Simulation summary

Q: What does r²SCAN+rVV10 give for a (1 1 1)-oriented spinel CdS4Y2 surface (Fd-3m, no. 227) (half a layer of Y termination above Cd)?
A: The surface energy is 0.9 J m⁻².

Task: estimate the DFT (r2SCAN) result for a (1 0 0)-oriented AlAu surface (P2_1/m, no. 11) (Al termination above Au).
Answer: surface energy 1.3 J m⁻²

Q: What does DFT (r2SCAN) give for a (10-10)-oriented hexagonal tantalum disilicide surface (half a layer of Ta termination above 2 Si)?
A: The surface energy is 2.4 J m⁻².

Q: What does DFT (r2SCAN) give for a (0001)-oriented C2CrTi surface (P6_3/mmc, no. 194) (half a layer of Cr termination above C)?
A: The surface energy is 3.6 J m⁻².

Task: estimate the DFT (r2SCAN) result for a (21-34)-oriented MoO12Y6 surface (R-3, no. 148) (MoO12Y6 termination above MoO12Y6).
Answer: surface energy 1.2 J m⁻²

Task: estimate the DFT (r2SCAN) result for a (0 0 1)-oriented B4Ru4Y surface (I4_1/acd, no. 142) (2 B termination above 2 Ru).
Answer: surface energy 2.3 J m⁻²

Task: estimate the DFT (r2SCAN) result for a (1 1 2)-oriented Al4GeIr surface (I4_1/amd, no. 141) (Al termination above Al and IrGe).
Answer: surface energy 1.2 J m⁻²

Q: What does DFT (r2SCAN) give for a (01-12)-oriented BaGdO2 surface (R-3m, no. 166) (half a layer of BaGd termination above O)?
A: The surface energy is 0.6 J m⁻².

Q: What does r²SCAN+rVV10 give for the (10-1) surface of MnTe2S6 (C2/m) (ending in half a plane of S over half a plane of Te, half a plane of S, half a plane of Mn, half a plane of S, half a plane of Te, half a plane of S and S)?
A: The surface energy is 0.2 J m⁻².

Task: estimate the DFT (r2SCAN) result for a (0 1 0)-oriented Cu2HgS3SiTe surface (Cm, no. 8) (CuS termination above HgSiTeS).
Answer: surface energy 0.4 J m⁻²

Task: estimate the DFT (r2SCAN) result for a (0001)-oriented Au3Mg4Pd surface (R-3m, no. 166) (half a layer of Au termination above Mg, Au and Mg).
Answer: surface energy 1.0 J m⁻²

Task: estimate the DFT (r2SCAN) result for the (2 0 1) surface of strontium metatantalate (SrTa2O6) (Pnma, no. 62) (2 O termination above SrO2).
Answer: surface energy 1.0 J m⁻²